First-principles data

Sn5Si (#36) by HSE06 -> mixing energy relative to Si and Sn in the Cmcm structure 68.31 meV/atom